{"formula": "In6PAs4Sb", "sg": "Pm", "case": "-1% biaxial strain in the (001) plane", "xc": "r2SCAN meta-GGA", "computed band gap E_g [eV]": 0.00}
{"formula": "CuZnAs", "sg": "F-43m, no. 216", "case": "+1% biaxial strain parallel to (001)", "xc": "PBE+D3(BJ)", "computed band gap E_g [eV]": 0.00}